[LDA] tantalum molybdenum sulfide TaMo2S4 in C2/m (remark: doubtful: it includes the strain energy of another functional's geometry): formation energy = -1.0 eV per atom
[r2SCAN] AgAuSiSSe2 in P2_1: formation energy = -0.3 eV per atom
[HSE06] gold tin antimonide AuSnSb in P2_13 (remark: doubtful: it includes the strain energy of another functional's geometry): formation energy = -0.1 eV per atom
[LDA] intermetallic Mo3Rh2Cu3 in R32 (remark: doubtful: it includes the strain energy of another functional's geometry): formation energy = 0.2 eV per atom
[r2SCAN] Hf7Mo in P4/mmm: formation energy = 0.1 eV per atom
[r2SCAN] intermetallic Ir3Sn4 in R-3m: formation energy = -0.3 eV per atom
[r2SCAN] zinc metasilicate in Cmcm: formation energy = -2.2 eV per atom [measured: ZnSiO3 (phase not stated): formation enthalpy -2.612 eV/atom (298 K)]
[PBEsol] La2YBiO4Te2 in Amm2: formation energy = -2.5 eV per atom